Computed values

According to r²SCAN, Ba2Fe4S3Se3 [Amm2] (remark: doubtful: it includes the strain energy of another functional's geometry) has an enthalpy of formation of -0.84 eV per atom.
According to PBE+U, EuVSi3 [P6_3/mmc, #194] has an enthalpy of formation of -0.40 eV per atom.
At the SevenNet-0 (machine-learned potential) level, ordered AlSb0.75As0.25 [P-43m, #215] shows an enthalpy of formation of -0.25 eV per atom.
According to GGA-PBE, orthorhombic nickel monogermanide [Pnma, #62] has an enthalpy of formation of -0.31 eV per atom.
According to PET-OMat-S (machine-learned potential), ordered WGe0.2Si1.8 [Fmm2, #42] has an enthalpy of formation of -0.28 eV per atom.
According to r²SCAN, Al3As2Sb [P3m1] has an enthalpy of formation of -0.48 eV per atom.
At the PET-OMAD-S (machine-learned potential) level, ordered In0.8Ga0.2Sb [R3m, #160] shows an enthalpy of formation of -0.07 eV per atom.
At the LDA level, ScNbCo2Sn2 [R3m, #160] shows an enthalpy of formation of -0.43 eV per atom.
At the GGA-PBE level, ordered ZnIn0.5Ga0.5AlO4 [Pm, #6] shows an enthalpy of formation of -2.07 eV per atom.
At the PBE+U level, LiCrCO4 [Pnma, #62] shows an enthalpy of formation of -2.18 eV per atom.
According to GGA-PBE, Sc2Os3Co2C4 [Pbam] has an enthalpy of formation of 0.21 eV per atom.
According to LDA, Ba2CaTi3O9 [P4/mmm, #123] (remark: doubtful: it includes the strain energy of another functional's geometry) has an enthalpy of formation of -3.61 eV per atom.
According to LDA, ZrSiO [P4/nmm, #129] (remark: doubtful: it includes the strain energy of another functional's geometry) has an enthalpy of formation of -2.05 eV per atom.
According to revPBE, K5NCl2 [P4/mmm, #123] has an enthalpy of formation of -0.74 eV per atom.
According to LDA, AlBNAs [P3m1, #156] has an enthalpy of formation of -0.53 eV per atom.
At the MACE-MPA-0 (machine-learned potential) level, cubic ScPb2TaO6 [Fm-3m] shows an enthalpy of formation of -2.51 eV per atom.